Simulation summary

When neutral Pt_Ag in HfPt6Ag (space group P4/mmm) (32-atom cell, from the pure elements) is calculated with DFT (PBEsol), the E_f is 0.03 eV. We ran DFT (LDA) on neutral W_Te in WMo2S5Te (space group P3m1) (36-atom cell, from the pure elements) (remark: doubtful: it includes the strain energy of another functional's geometry) and found that its E_f is 4.76 eV.